Computed values

Q: What does harmonic transition-state theory on RPBE//rev-vdW-DF2 give for the splitting of adsorbed O$_{2}$ into 2 adsorbed oxygen atoms on the ruthenium (0001) surface bearing 2.5 acetylacetonate groups per square nanometer (1.59 nm² cell, acac: acetylacetonate) (remark: an adsorbed state may be short-lived; the barrier may be far too high, as the top wasn't joined to the reactant; no saddle, as the path falls straight to the products)?
A: The log10 of the forward rate constant in s⁻¹ at 200 °C is 13.0, the log10 of the forward rate constant in s⁻¹ at 300 °C is 13.1 and the log10 of the forward rate constant in s⁻¹ at 400 °C is 13.1.

Q: What does HSE06 (relaxed in HSE06) give for amorphous indium gallium oxide (1:1 In:Ga) with one O replaced by F (for E$_{F}$ at the conduction band minimum and ½F$_{2}$ and ½O$_{2}$ reservoirs, at the oxygen site formerly bound to gallium at 1.98 and 2.04 Å and indium at 2.16 and 2.54 Å) (remark: a learned potential made the glass; not checked against measurements; one site in one model)?
A: The formation energy in charge state +1 is -0.72 eV and the formation energy in charge state -1 is 0.75 eV.

Task: estimate the a collision-limit estimate on ωB97M-V//PBE0-D3(BJ) result for the gas-phase reaction B(NEtMe)3 → B(NEtMe)2 + NEtMe (remark: not checked against measurements).
Answer: upper bound on log10(k∞/s⁻¹) at 200 °C -29.3, upper bound on log10(k∞/s⁻¹) at 300 °C -20.5 and upper bound on log10(k∞/s⁻¹) at 400 °C -14.3

Task: estimate the HSE result for N at an interstitial site in monoclinic gallium(III) oxide (charge +1, spin 1, about Cs symmetry, nucleus: Ga with 4 O at 1.83 to 1.86 Å, 3.08 Å from the atom with the most spin).
Answer: site spin magnetisation (Voronoi-cell integration) 0.001 electrons, atomic s spin population ρ$_{s}$ (PAW sphere) -0.001 electrons and p contribution to the site's PAW-sphere spin magnetisation -0.001 electrons

Q: What does r2SCAN + T-matrix and Boltzmann transport give for interstitial Si in diamond-cubic Ge in Fd-3m (neutral, 1e20 defects/cm³) (remark: this method missed its lab check)?
A: The avg. phonon-defect relaxation rate 1/τ$_{def}$ (f = 0.5 THz) is 0.11 ns⁻¹, the avg. phonon-defect relaxation rate 1/τ$_{def}$ (f = 1 THz) is 3.2 ns⁻¹, the avg. phonon-defect relaxation rate 1/τ$_{def}$ (f = 1.5 THz) is 85 ns⁻¹, the avg. phonon-defect relaxation rate 1/τ$_{def}$ (f = 2 THz) is 100 ns⁻¹, the avg. phonon-defect relaxation rate 1/τ$_{def}$ (f = 3 THz) is 86 ns⁻¹ and the avg. phonon-defect relaxation rate 1/τ$_{def}$ (f = 4 THz) is 65 ns⁻¹.

Task: estimate the RPBE//rev-vdW-DF2 result for the loss of one H atom from adsorbed C$_{2}$H$_{2}$ to the W(110) surface, leaving CHC* and H* (remark: not checked against measurements).
Answer: reaction energy relative to isolated adsorbed species, without coadsorbate interactions 0.02 eV

Q: What does transition-state theory on rev-vdW-DF2//r2SCAN+rVV10 give for pivalic acid adsorbed on amorphous Al$_{2}$O$_{3}$ with 7.2 OH/nm² (supercell area 1.11 nm², p$_{gas}$ = 10 Pa) (remark: not checked against measurements; includes a surface proton's move; one patch of a glass that a learned potential made; the slab has a lower form)?
A: The log10 θ$_{mol}$,eq (fractional, non-reactive) at 250 °C is -1.0.

Q: What does RPBE//r2SCAN+rVV10 give for the reaction Cl(surface) + 1/2 F2(g) → F(surface) + 1/2 Cl2(g) on Si$_{0.5}$Ge$_{0.5}$(100)-(2×1), one Cl per dimer atom, with 0.8 Cl per nm² then replaced by F (1.23 nm² supercell) (remark: r2SCAN+rVV10 missed its lab check on metals; one random arrangement of the alloy)?
A: The mean reaction energy between zero coverage and this coverage is -2.05 eV.

Q: What does DD-PBE0 on HSE06 geometries give for the B–Pt complex (B$_{Si}$–Pt$_{Si}$) in diamond cubic silicon in Fd-3m (charge 0, spin 1/2, about C3v symmetry, nucleus: Si with 3 Si at 2.37 to 2.39 Å and 1 Pt at 2.38 Å, 3.9 Å from the atom with the most spin, mean of 3 alike)?
A: The site spin magnetisation (Voronoi-cell integration) is 0.036 electrons.

Task: estimate the r2SCAN on r2SCAN+rVV10 geometries result for a surface Cu atom (bonded to 9 Cu, and to F of the adsorbate; level with the adsorbate-free surface's top heavy atom; one of 4 alike) beside reacted F2 (split into 2 × F (on Cu)) on bare Cu(111) surface (coverage 1.14 × 10¹⁴ cm⁻²) (remark: other products may be lower).
Answer: ground-state partial charge on Cu from Bader analysis 0.20 e and Bader charge of Cu with the core hole (hole charge included) 0.69 e

Task: estimate the RPBE//r2SCAN+rVV10 result for a neutral Ge atom on Si's site in clean As-terminated Si(001)-(2×1) (2.36 nm² supercell) (remark: r2SCAN+rVV10 missed its lab check).
Answer: energy of the atom in the second layer relative to the ninth layer -0.05 eV, E(layer 3, between dimer rows) − E(layer 9) -0.07 eV, E(layer 3, under a dimer row) − E(layer 9) 0.06 eV, energy change on moving the atom from the ninth to the fourth layer, between dimer rows -0.06 eV, energy of the atom in the fourth layer under a dimer row relative to the ninth layer 0.05 eV and energy change on moving the atom from the ninth to the sixth layer 0.00 eV

Task: estimate the RPBE//r2SCAN+rVV10 result for the etch step *Hf + *NH2 + HF(g) → *Hf-F + NH3(g) (HF turning NH2 into NH3) on aminated monoclinic HfO2(001), with 3.8 bridging NH2 and 3.8 bridging OH per nm² (1.06 nm² cell) (remark: not checked against measurements; a better way to the gas may need less; the surface is metastable, as it has a lower form).
Answer: product desorption energy 0.34 eV

Task: estimate the scalar-relativistic CCSD(T) result for an isolated neutral Cr–Ru atom pair (lowest-energy state found, with respect to the isolated atoms) (remark: not checked against measurements).
Answer: E$_{int}$ at R = 0.3 Å 7039.7 eV, E$_{int}$ at R = 0.35 Å 4705.5 eV, E$_{int}$ at R = 0.4 Å 3282.7 eV, E$_{int}$ at R = 0.45 Å 2354.7 eV, E$_{int}$ at R = 0.5 Å 1727.7 eV and E$_{int}$ at R = 0.6 Å 973.9 eV

Q: What does rev-vdW-DF2 give for the reaction CHCHCHCHCCHC* + O* → CCHCHCHCCHC* + OH* on the Rh(111) surface (remark: this method missed its lab check)?
A: The E$_{TS}$ − E$_{IS}$, with the reactants adsorbed separately as the initial state is 1.43 eV.

Q: What does ωB97M-V//ωB97X-D3(BJ) give for the gas-phase electron-impact dissociative ionization e + IrCl$_{2}$ → IrCl⁺ + Cl + 2e (remark: not checked against measurements)?
A: The reaction threshold energy from thermochemistry at 0 K is 12.94 eV.

Q: What does transition-state theory on r2SCAN+rVV10 give for the reaction [C5H7O2]* + Hf(NMe2)4 → NMe2* + [C5H7O2]Hf(NMe2)3* (Hf(NMe2)4 = tetrakis(dimethylamido)hafnium) at a full inhibitor layer of acetylacetone (enol) (bound by Hacac → C5H7O2* + ½ H2; 3.3 per nm²), less one molecule per cell, on bare Mo(110) (1.54 nm² cell, gas at 10 Pa) (remark: not checked against measurements; the product can fall back, so it assumes a further step that takes 1 s; the reference layer relaxed to a lower form; with estimated vibrations)?
A: The log10 of net reaction events per site per second at 150 °C, disregarding competing reactions is -15.1, the log10 of net reaction events per site per second at 250 °C, disregarding competing reactions is -15.9 and the log10 of net reaction events per site per second at 350 °C, disregarding competing reactions is -16.4.